DFT results

## tetragonal Ba2CaPd2(100) surface (space group P4/mbm, tetragonal)
r²SCAN results
work function: 2.5 eV

## Lu3Cu4Sn4 (space group C2/m), (20-1) surface
r²SCAN results
remark: on (20−1), nearest to Lu and Sn
r²SCAN barrier height ΔE‡ for dissociating adsorbed NH3: 1.23 eV
transition-state energy ETS for dissociative adsorption of NH3 (r²SCAN): -0.07 eV
DFT-r2SCAN energy of side-by-side NH3 dissociation products: -0.89 eV

## rhombohedral Ba3NiIr (space group R3m, rhombohedral)
r2SCAN+rVV10 results
ΔHf: -0.1 eV atom⁻¹

## rhombohedral LiAc2Rh3 (space group R-3m, rhombohedral)
r²SCAN results
magnetization M: 0.0 Bohr magnetons per atom

## rock-salt MgO, gap: G0W0, wavelength: 589, thickness: 500
an independent-particle absorption spectrum (r2SCAN, shifted to G0W0's gap) results
calculated absorption onset relative to the band gap: 0.00 eV
refractive index at 589 nm: 1.64
birefringence at 589 nm: 0.000
observed: refractive index = 1.74 (at 589 nm)

## Ge: the Ge(001) surface with 3 O and 2 H added, structure eede13
Our DFT code (PBEsol) results
relative energy (starting structure = 0): -1.90 eV

## hexagonal YSF (space group P6_3mc, hexagonal)
an optimally tuned hybrid with spin-orbit coupling results
calculated band gap Eg: 4.3 eV

## HfO2: monoclinic HfO2 with 1 O and 1 H added, in charge state +1, structure 46d064
r²SCAN results
relative energy (starting structure = 0): 0.20 eV

## orthorhombic CsBa4Au5(010) surface (space group Cmcm, orthorhombic)
PBE results
specific surface energy: 0.2 J/m^2

## tetragonal Mg2ZnCl6 (space group I-42d, tetragonal)
r2SCAN+U, scaled to measurement results
Mn²⁺ emission energy (r2SCAN+U): 2.35 eV

## orthorhombic Li3CuO2 (space group Ibam, orthorhombic)
rev-vdW-DF2 results
magnetization M: 0.0 Bohr magnetons per atom

## tetragonal LiMgHfPd(001) surface (space group P4/nmm, tetragonal)
learned potential, on a structure that it relaxed and DFT didn't results
H adsorption energy from a machine-learned potential (geometry optimized with that potential, not DFT): -0.52 eV

## monoclinic AlHF2 (space group C2/c, monoclinic)
r²SCAN results
volume: 10 Å3/atom

## C15 SrPt2
r²SCAN results
density: 13.27 g/cm^3
cohesion energy: 5.33 eV atom⁻¹
electronic density of states at the Fermi level N(EF): 0.67 per eV per atom
observed: density = 13.65 g/cm³ (Cu2Mg type (C15))

## orthorhombic CaNd8S9F8 (space group Amm2, orthorhombic)
r²SCAN results
remark: 4f moments left out
magnetization M: 0.0 Bohr magnetons per atom

## tetragonal Hf7Rh8Hg3Cd2 (space group P4/mmm, tetragonal)
r2SCAN+rVV10 results
magnetization M: 0.0 Bohr magnetons per atom

## orthorhombic BaTaAsO5(001) surface (space group Pnma, orthorhombic)
r²SCAN results
specific surface energy: 0.3 J/m^2

## Hf2ReAl (space group Fm-3m)
r2SCAN+rVV10 results
volume: 18 Å3/atom

## beta-LiErO2
r²SCAN results
density: 6.87 g/cm^3
E_hull (compound itself excluded from the hull): 13 meV per atom

## MoSe2 grown at 1100 °C (anion share 0.8) with Nb at a doping level of 10^20.6 cm⁻³
Our DFT code (r2SCAN) results
remark: an upper limit
log10(compensating charge concentration [cm^-3]): 12

## orthorhombic Er3Ni2Bi3 (space group Imm2, orthorhombic)
r²SCAN results
remark: 4f moments left out
magnetization M: 0.0 Bohr magnetons per atom

## silicon containing 10^17.5 In atoms/cm³ and 10^20 As atoms/cm³ as grown in a 10^−3 bar hydrogen ambient at 1200 °C
VASP (PBEsol with hybrid band edges) results
log10 hole carrier concentration (cm-3): 0.8068
thermal ionisation energy of the acceptor: 0.0977 eV
log10 concentration at the solubility limit (at./cm³): 18.58
supersaturation (μ − μ_sat): -0.163 eV

## trigonal Cs2Li2Pt3Ga4 (space group P-3m1, trigonal)
PBE results
calculated band gap Eg: 0.0 eV

## Pb2IBr5 (space group Pc)
HSE06 results
calculated min. direct gap: 2.78 eV